Calculated properties

We ran r²SCAN+rVV10//rev-vdW-DF2 on Al(CH2CHCH2)(C2H5) surface species on a Ni2Al3(10-11) slab with aluminum termination (remark: the same calculation in rev-vdW-DF2 missed its lab check) and found that its formation energy (against Al(s), CH4(g) and H2(g)) is 3.19 eV. When amorphous indium gallium oxide (In:Ga = 1:5 in atomic ratio) with interstitial oxygen (at a site where it rests at charge 0 as a peroxide ion, with O bonded to Ga at 1.86 Å, Ga at 2.35 Å, and O bonded to Ga at 2.04 Å, Ga at 2.19 Å, In at 2.32 Å, Fermi level at the conduction band minimum, against ½O2) is calculated with HSE06 (relaxed in HSE06) (remark: a learned potential made the glass; not checked against measurements, and a related check on crystals missed; one site in one model; includes a lasting rearrangement of the glass), the formation energy (charge 0) is 0.84 eV, the formation energy (charge -1) is -0.10 eV and the formation energy (charge -2) is -1.96 eV. When CH3N(CH)CH3 on Al/Ru-terminated RuAl(110) is calculated with optB88-vdW//rev-vdW-DF2 (remark: the same calculation in rev-vdW-DF2 missed its lab check), the formation energy (against CH4(g), NH3(g) and H2(g)) is 2.23 eV. When interstitial H near the interface of amorphous SiO2 on β-Ga2O3(-201) (1.6 Å into the amorphous SiO2 from interface 2, bonded to 1 O at charge +1, bonded to 1 Ga at charge -1, Fermi level at the VBM of β-Ga2O3, against H2 molecules) is calculated with HSE06 (remark: one site in one model; not checked against measurements), the formation energy (charge -1) is 4.00 eV. When extra O atom at an interstitial site near the amorphous Al2O3/amorphous InGaZnO4 interface (4.1 Å into the amorphous InGaZnO4 from interface 2, bonded to 1 Ga + 1 O + 1 Zn at charge 0, bonded to 1 Al + 2 In + 1 Zn at charge -2, Fermi level at the VBM of amorphous InGaZnO4, against O2 molecules) is calculated with HSE06 (remark: one site in one model; not converged with the cell's size; its depth differs with its charge; not checked against measurements), the formation energy (charge -1) is 2.90 eV. When Rh(C2H4)2_ad on the RhAl(110) facet terminated by both Al and Rh and already bearing Al(CH3) at a surface density of 4.0 nm⁻² (1.01 nm² cell) is calculated with optB88-vdW//rev-vdW-DF2 (remark: the same calculation in rev-vdW-DF2 missed its lab check on clean surfaces; an adsorbed state may be short-lived), the formation energy (against Rh(s), CH4(g) and H2(g)) is 3.01 eV and the change in adsorption energy from the clean surface (positive if weaker) is -0.11 eV. When Ti(cyclo[CCHCHCHCH])(CH3)2Cp adsorbed on Si/Ti-terminated Ti5Si3(0001) is calculated with RPBE//rev-vdW-DF2 (remark: the same calculation in rev-vdW-DF2 missed its lab check; the program warned about an electronic state; an adsorbate's ring lies on the surface, and has nearly left its metal), the formation energy (against Ti(s), CH4(g) and H2(g)) is 13.53 eV. When an O vacancy in amorphous In-Ta oxide (In:Ta = 5:1) (mean over sites, Fermi level at the conduction band minimum, against ½O2) is calculated with r²SCAN (remark: a learned potential made the glass; not checked against measurements; single trapped electrons weren't searched, and may be lower in hybrids; some of its traps are shallow in r2SCAN, and may ionise in a larger cell; at some sites another trap is over 1 eV lower), the formation energy (charge 0) is 3.58 eV. We ran HISS on Hf on Si's site near the interface of SiO2 on Si0.75Ge0.25(001) strained to Si (1.4 Å into the amorphous SiO2 from interface 1, at a site bonded to 4 O, Fermi level at the VBM of Si0.75Ge0.25, against hcp Hf and Si) (remark: one site in one model; a hybrid's energy for a metal is a doubtful reference; not checked against measurements) and found that its formation energy (charge 0) is -1.15 eV. When an O vacancy in amorphous In-Ga-Sn oxide (In:Ga:Sn = 4:1:1) (mean over sites, Fermi level at the conduction band minimum, against ½O2) is calculated with HSE06 (remark: a learned potential made the glass; not checked against measurements; some of its traps are shallow in r2SCAN, and may ionise in a larger cell), the formation energy (charge 0) is 3.36 eV. When an O vacancy holding one H in amorphous In-Al oxide (In:Al = 2:1) (mean over sites, Fermi level at the conduction band minimum, against ½O2 and ½H2) is calculated with r²SCAN (remark: a learned potential made the glass; not checked against measurements), the formation energy (charge +1) is 3.19 eV. When F on O's site in amorphous Ga-Zn oxide (Ga:Zn = 1:2) (at an O site originally bonded to Ga at 1.86 Å, Ga at 1.88 Å, Zn at 1.96 Å, Fermi level at the conduction band minimum, against ½F2 and ½O2) is calculated with HSE06 (remark: a learned potential made the glass; not checked against measurements; one site in one model), the formation energy (charge +1) is -0.12 eV and the formation energy (charge -1) is 0.72 eV. We ran r²SCAN on O at an interstitial site in amorphous In-Ga-Zn oxide (In:Ga:Zn = 2:1:3 at. ratio) (at a site where it rests at charge 0 as a peroxide ion, with O bonded to Zn at 1.98 Å, Zn at 2.06 Å, Zn at 2.07 Å, and O bonded to Zn at 1.92 Å, In at 2.20 Å, Fermi level at the conduction band minimum, against ½O2) (remark: a learned potential made the glass; not checked against measurements, and a related check on crystals missed; a single hole may be bound too weakly; one site in one model) and found that its formation energy (charge -1) is -0.04 eV. When V_O near the m-ZrO2(001)/a-SiO2 interface (3.5 Å into the monoclinic ZrO2 from interface 2, at a site bonded to 3 Zr, Fermi level at the VBM of monoclinic ZrO2, against O2 molecules) is calculated with r²SCAN (remark: one site in one model; the defect moves or rebonds away from this site; not checked against measurements), the formation energy (charge +2) is -0.17 eV. When self-trapped holes (a peroxide at charge +2) in amorphous InGaZnO4 of low density (5.53 g/cm³) (on atoms within a few Å of an O site at the top of the valence band, originally bonded to Ga at 1.95 Å, Zn at 1.97 Å, Zn at 2.04 Å, Zn at 2.08 Å, Fermi level at the conduction band minimum, against the perfect film) is calculated with HISS (remark: a learned potential made the glass; not checked against measurements, and a related check on crystals missed; a single hole may be bound too weakly; one site in one model; includes a lasting rearrangement of the glass; a lower form of another sort isn't counted), the formation energy (charge +1) is 2.73 eV. When interstitial H near the interface of amorphous HfO2 on amorphous In2O3 (0.9 Å into the amorphous In2O3 from interface 1, bonded to 1 O at charge +1, bonded to 2 In at charge -1, Fermi level at the VBM of amorphous In2O3, against H2 molecules) is calculated with HISS (remark: one site in one model; not checked against measurements), the formation energy (charge +1) is -4.16 eV. We ran rev-vdW-DF2 on H adsorbed on the Ni/Si-terminated (111) surface of NiSi with 5.2 preadsorbed I atoms per nm² (1.16 nm² cell) (remark: this method missed its lab check on clean surfaces) and found that its formation energy (against H2(g)) is -0.11 eV and its change in adsorption energy from the clean surface (positive if weaker) is 0.49 eV. We ran RPBE//rev-vdW-DF2 on CH3CHC on Al-terminated ZrAl3(110) with the ZrAl₃-type (D0₂₃) structure (remark: the same calculation in rev-vdW-DF2 missed its lab check) and found that its formation energy (against CH4(g) and H2(g)) is 3.76 eV. When the cyclic adsorbate cyclo[C(CH3)CH2CH2CH2CH2] on a Rh(100) slab is calculated with optB88-vdW//rev-vdW-DF2 (remark: the same calculation in rev-vdW-DF2 missed its lab check), the formation energy (against CH4(g) and H2(g)) is 3.70 eV. We ran optB88-vdW//rev-vdW-DF2 on atomic H adsorbed on Al/Ir-terminated IrAl(110) precovered with 2.9 CH2CHCH2 per nm² (1.02 nm² cell) (remark: the same calculation in rev-vdW-DF2 missed its lab check on clean surfaces) and found that its formation energy (against H2(g)) is -0.62 eV and its change in adsorption energy from the clean surface (positive if weaker) is -0.05 eV. We ran optB88-vdW//rev-vdW-DF2 on Al(Me-amd) adsorbed on Al-terminated NiAl(100) (Me-amd: N,N'-dimethylacetamidinate) (remark: the same calculation in rev-vdW-DF2 missed its lab check) and found that its formation energy (against Al(s), CH4(g), NH3(g) and H2(g)) is 1.18 eV. We ran r²SCAN+rVV10//rev-vdW-DF2 on incoming H atom adsorbed on Ru(10-15) with 5.9 CO per nm² already on the surface (1.69 nm² cell) (remark: the same calculation in rev-vdW-DF2 missed its lab check on clean surfaces) and found that its formation energy (against H2(g)) is -0.73 eV. We ran rev-vdW-DF2 on SiH3SiH2SiH2 adsorbed on Si-terminated NbSi2(10-12) precovered with 9.1 Cl per nm² (1.53 nm² cell) (remark: this method missed its lab check on clean surfaces; the surface itself rearranges; the layer rearranges into a higher form than its reference, and a lower one may exist; the layer has a lower arrangement that the search missed; the search may have missed a lower arrangement of the layer; may include a further rebuilding of the surface) and found that its formation energy (against SiH4(g) and H2(g)) is -0.84 eV. When chlorine incorporated in place of oxygen in an amorphous Ga-Zn-O network (Ga-to-Zn ratio of 1 to 5) (at an O site originally bonded to Zn at 1.82 Å, Zn at 2.05 Å, Zn at 2.12 Å, Zn at 2.18 Å, Fermi level at the conduction band minimum, against ½Cl2 and ½O2) is calculated with r²SCAN (remark: a learned potential made the glass; not checked against measurements; one site in one model; includes a lasting rearrangement of the glass), the formation energy (charge +1) is 0.01 eV. We ran optB88-vdW//rev-vdW-DF2 on SiH3 on Si-terminated MnP-type RhSi(011) (cell axes b < a < c) pre-covered with 20.2 Rh/nm² (1.58 nm² cell) (remark: the same calculation in rev-vdW-DF2 missed its lab check on clean surfaces) and found that its formation energy (against SiH4(g) and H2(g)) is -2.41 eV. We ran HISS on interstitial H near the interface of SiO2 on relaxed Si0.25Ge0.75(001) (0.4 Å into the Si0.25Ge0.75 from interface 1, bonded to 2 Si at charge +1, bonded to 1 Si at charge -1, Fermi level at the VBM of Si0.25Ge0.75, against H2 molecules) (remark: one site in one model; its rebonding leaves an atom further out short of a bond; not checked against measurements) and found that its formation energy (charge -1) is 1.99 eV. We ran RPBE//rev-vdW-DF2 on atomic H adsorbed on Si-terminated PtSi(011) (axes b < a < c) precovered with 5.1 H per nm² (1.58 nm² cell) (remark: the same calculation in rev-vdW-DF2 missed its lab check on clean surfaces) and found that its formation energy (against H2(g)) is 0.21 eV and its change in adsorption energy from the clean surface (positive if weaker) is 0.80 eV. We ran rev-vdW-DF2 on Ir(CH3C(O)CHC(CH2)O)(CO)2* on Ir(100) (remark: this method missed its lab check) and found that its formation energy (against Ir(s), CH4(g), H2O(g) and H2(g)) is 6.09 eV. When carbon substituted for silicon near the interface of SiO2 with the (11-20) face of 4H-SiC (0.9 Å into the 4H-SiC from interface 1, at a site bonded to 3 C + 1 O, Fermi level at the VBM of 4H-SiC, against graphite and Si) is calculated with r²SCAN (remark: one site in one model; not checked against measurements), the formation energy (charge +1) is 4.79 eV, the formation energy (charge 0) is 4.29 eV, the formation energy (charge -1) is 6.78 eV and the formation energy (charge -2) is 9.81 eV. When CH3CHI adsorbed on Mo(110) already carrying 5.3 I adatoms per square nanometre (1.12 nm² cell) is calculated with r²SCAN+rVV10//rev-vdW-DF2 (remark: the same calculation in rev-vdW-DF2 missed its lab check on clean surfaces; the layer rearranges into a higher form than its reference, and a lower one may exist), the formation energy (against CH4(g), HI(g) and H2(g)) is 1.66 eV. When interstitial hydrogen near the interface between Si3N4 and Si(111) (3.1 Å into the amorphous Si3N4 from interface 2, bonded to 2 Si at charge +1, bonded to 1 Si at charge -1, Fermi level at the VBM of Si, against H2 molecules) is calculated with HSE06 (remark: one site in one model; its depth differs with its charge; not checked against measurements), the formation energy (charge -1) is 0.26 eV. We ran r²SCAN+rVV10 on an O vacancy near the a-Al2O3/monolayer-WSe2 interface (4.9 Å into the amorphous Al2O3 from interface 2, at a site bonded to 3 Al, Fermi level at the VBM of monolayer WSe2, against O2 molecules) (remark: one site in one model; not checked against measurements) and found that its formation energy (charge +1) is 5.61 eV and its formation energy (charge 0) is 6.12 eV.